{"compound": "CaHf2Ir3", "space_group": "P4/mmm", "method": "r²SCAN", "distance between the nearest hafnium and iridium atoms [Å]": 2.70, "distance between the nearest calcium and iridium atoms [Å]": 3.12}
{"compound": "Ga2TiI8", "space_group": "C2/m", "method": "r²SCAN+U+rVV10", "distance between the nearest gallium and iodine atoms [Å]": 2.52, "distance between the nearest titanium and iodine atoms [Å]": 2.92}
{"compound": "CsBe2NpCl8", "space_group": "R-3", "method": "r²SCAN+rVV10", "distance between the nearest beryllium and chlorine atoms [Å]": 1.93, "distance between the nearest neptunium and chlorine atoms [Å]": 2.76, "distance between the nearest cesium and chlorine atoms [Å]": 3.60}
{"compound": "Mg2Ti5C3", "space_group": "R-3m", "method": "r²SCAN", "distance between the nearest titanium and carbon atoms [Å]": 2.07, "shortest Mg–Mg distance [Å]": 3.09}